formula & theory & result \\
\hline
oxygen on a monolayer of Cu on Cu on Ni(111) at +6% strain & the mean of r2SCAN and BEEF-vdW & ΔE_ads(O, θ = 1/4 ML) -1.77 eV; oxygen adsorption energy for the coverage step from 1/4 to 1/2 ML -0.44 eV; energy change on swapping the surface and subsurface layers under oxygen 0.00 eV/atom \\
(21-30) grain boundary in Ru with O substituted at the large-volume site & DFT-r2SCAN & excess volume ΔV/A 0.863 Å; specific resistance 0.697 fΩ m² \\
Σ = 3 (112) boundary in copper with the atom at its spacious site removed (2-fold cell) & r2SCAN (VASP, on a learned potential's structure, cutoff ev: 450, mesh ang: 32) & segregation energy per defect -0.137 eV; E_GB 1.198 J m-2 \\
a Σ7(123) grain boundary in Ir with Cl for its tight atom & DFT-r2SCAN & segregation energy per defect -1.79 eV; E_GB 0.49 J m-2; excess volume ΔV/A 0.978 Å; specific resistance 0.752 fΩ m² \\
(10-11) grain boundary in Ru with N at interstitial sites 2 and 3 & LDA (VASP, on a learned potential's structure, mesh ang: 32) & segregation energy per defect -0.75 eV; E_GB -1.22 J m-2 \\
O/Co(1 ML)/Ni(111) & the mean of r2SCAN and BEEF-vdW & ΔE_ads(O, θ = 1/4 ML) -2.63 eV; oxygen adsorption energy for the coverage step from 1/4 to 1/2 ML -1.63 eV; differential O chemisorption energy (1/2 → 1 ML) -0.96 eV; change in surface work function upon adsorption of 1/4 ML 0.58 eV; ν_⊥(O) at 1/4 ML 487 cm⁻¹; energy change on swapping the surface and subsurface layers under oxygen 0.064 eV/atom \\
(10-14) grain boundary of Ru interstitially co-doped with N at site 1 and O at site 3 & DFT-r2SCAN & excess volume ΔV/A 0.557 Å; specific resistance 0.789 fΩ m² \\
S-doped Mo Σ7(123) grain boundary (interstitial site 1) & DFT-r2SCAN & segregation energy per defect -2.78 eV; E_GB -0.37 J m-2; excess volume ΔV/A 0.745 Å; specific resistance 1.012 fΩ m² \\
O adsorbed on a Re/Ru/Re(0001) sandwich structure strained by +2% & the mean of r2SCAN and BEEF-vdW & ΔE_ads(O, θ = 1/4 ML) -3.67 eV; oxygen adsorption energy for the coverage step from 1/4 to 1/2 ML -3.57 eV; differential O chemisorption energy (1/2 → 1 ML) -3.24 eV; change in surface work function upon adsorption of 1/4 ML 0.03 eV; ν_⊥(O) at 1/4 ML 513 cm⁻¹; energy change on swapping the surface and subsurface layers under oxygen 0.077 eV/atom \\
In_Si at the a-Co0.50Si0.50/Si contact (sample 1, plane 1, site 2, neighbours: 3 Co, 4 Si) & r2SCAN (VASP, unrelaxed, k points: 4, spin orbit: False) & energy change on segregation from the bulk -0.27 eV; change in electron Schottky barrier height 0.02 eV \\
a (11-23) grain boundary in Ru, second form, with its roomy atom taken out and its tight atom taken out & PET-MAD (a learned potential) & segregation energy per defect -1.09 eV; E_GB 3.16 J m-2; excess volume ΔV/A 0.640 Å \\
oxygen on a monolayer of Re on Pt(111) at +3% strain & the mean of r2SCAN and BEEF-vdW & ΔE_ads(O, θ = 1/4 ML) -3.83 eV; oxygen adsorption energy for the coverage step from 1/4 to 1/2 ML -3.56 eV; differential O chemisorption energy (1/2 → 1 ML) -3.13 eV; change in surface work function upon adsorption of 1/4 ML -0.19 eV; ν_⊥(O) at 1/4 ML 457 cm⁻¹; energy change on swapping the surface and subsurface layers under oxygen 0.50 eV/atom \\
loss of COF2 from (H3C)3Si–OCF3 & CCSD(T) at the basis limit & energy barrier 1.613 eV; reaction energy -0.028 eV \\
O hop through the O-Si(IV)-O unit in amorphous SiO2 (structure D, site 80, ∠Si-O-Si = 128° and 124°) & r2SCAN (CP2K, relaxed) & ΔE_f referenced to the same atom in the Si crystal 4.12 eV \\
chemisorbed O on 1 ML of Ti on Ir-covered Pt(111) strained by +0.6% & r2SCAN (our DFT code, four layers) & ΔE_ads(O, θ = 1/4 ML) -7.02 eV \\
O2 on clean Ir(111) & r2SCAN (our DFT code) & O2 dissociation energy barrier ΔE‡ 0.00 eV; O2 adsorption energy (dissociative) -3.59 eV; work function of the surface without the incoming O2 5.48 eV \\
In_Ge defect with 4 Ti, 2 Ge and 1 Si neighbours in amorphous Ti0.50(Si,Ge)0.50 at its contact with the Si0.5Ge0.5 substrate (site 11, wide sample 4) & r2SCAN (VASP, relaxed, k points: 3, spin orbit: False) & energy change on segregation from the bulk -0.89 eV; change in electron Schottky barrier height 0.01 eV; change in volume relative to the undoped structure 6.26 Å3 \\
a Σ19(116) grain boundary in W with B in hole 2 & DFT-r2SCAN & segregation energy per defect -3.92 eV; E_GB 0.73 J m-2; excess volume ΔV/A 0.416 Å; specific resistance 1.215 fΩ m² \\
O–Si(IV)–O migration pathway of lithium at the interface between Si(001) and SiO2 (structure B strained by -1.5%, around site 20, Si–O–Si bridges of 149° and 144°) & HSE06 (VASP, on a learned potential's structure, mesh: 2) & ΔE_f referenced to the same atom in the Si crystal -0.87 eV \\
oxygen on a monolayer of Rh on Ru on Ag(111) at +1.6% strain & r2SCAN (VASP, free layers: 3, k points: 12, layers: 6) & ΔE_ads(O, θ = 1/4 ML) -2.66 eV; oxygen adsorption energy for the coverage step from 1/4 to 1/2 ML -1.77 eV; differential O chemisorption energy (1/2 → 1 ML) -1.19 eV \\
a Σ7(123) grain boundary in Cu with O in hole 1 & LDA (SIESTA, on a learned potential's structure, single-ζ, mesh ang: 28, reach ang: 12, transmission mesh ang: 130) & specific resistance 0.822 fΩ m² \\
boron interstitial at site 3 (3 Ti, 4 Ge and 1 Si neighbours) in an amorphous Ti0.50(Si,Ge)0.50 contact layer on Si0.5Ge0.5 (sample 16) & r2SCAN (VASP, relaxed) & energy change on segregation from the bulk 0.09 eV; change in electron Schottky barrier height 0.02 eV; change in volume relative to the undoped structure 9.91 Å3 \\
oxygen on the (111) face of palladium after a 10-langmuir dose of O2 at 450 K & kinetic Monte Carlo on r2SCAN (VASP) & Θ(O) 0.12 ML \\
Si migration along the Si⁰-Si²⁺-O path at a thick Si(001)/SiO2 interface under -3.0% strain (model A, entry 18, Si-Si bond length 2.41 Å, Si-O-Si bond angle 135°) & DFT-HSE06 & ΔE_f referenced to the same atom in the Si crystal 4.08 eV; site energy difference (final site minus initial site) 0.320 eV; migration barrier 0.67 eV \\
a Σ19(116) grain boundary in W with Cl for its roomy atom & HSE06 (our DFT code, on a learned potential's structure, mesh ang: 24) & segregation energy per defect -3.41 eV \\
As_Si in the film at the a-Ti0.50Si0.50/Si interface (wide sample 7, site 23, coordination: 7 Ti, 2 Si) & HSE06 + spin-orbit coupling & energy change on segregation from the bulk -0.33 eV; change in electron Schottky barrier height 0.004 eV \\
Sb_Si at the a-Co0.50Si0.50/Si contact (sample 2, plane 1, site 3, neighbours: 4 Co, 2 Si) & HSE06 (our DFT code, unrelaxed, k points: 2, spin: True, spin orbit: False) & energy change on segregation from the bulk -0.99 eV; change in electron Schottky barrier height -0.160 eV \\
insertion of CHF into the H3Ge–GeH3 bond & CCSD(T) at the basis limit & barrier to insertion 17.69 kJ mol⁻¹; overall reaction energy -294.62 kJ mol⁻¹ \\
W Σ9(114) GB doped interstitially with O at site 1 (cell enlarged by a factor of 2) & DFT-r2SCAN & segregation energy per defect -2.72 eV; E_GB 1.59 J m-2; excess volume ΔV/A 0.385 Å; specific resistance 1.457 fΩ m² \\
Sn-doped a-Ti0.33(Si,Ge)0.67/Si0.5Ge0.5 contact sample 4 (dopant on Si site 2, plane 3, coordination: 1 Ge + 3 Si) & a tunnelling model on HSE06 + spin-orbit coupling & log10 of the specific contact resistivity in Ω·cm² -8.88 \\
Sn for Si in plane 1 (site 2, with 2 Ti and 2 Si as neighbours) at a contact of amorphous Ti0.50Si0.50 on Si, sample 10 & r2SCAN (our DFT code, on VASP's structure, k points: 4) & energy change on segregation from the bulk -0.72 eV; change in electron Schottky barrier height 0.005 eV \\
Si⁰ → Si²⁺ → O hop of Ge in Si(110)/SiO2 interface model D (entry 25, d_Si-Si = 2.35 Å, θ_Si-O-Si = 134°, strain ε = -0.1%) & DFT-HSE06 & ΔE_f referenced to the same atom in the Si crystal 3.82 eV \\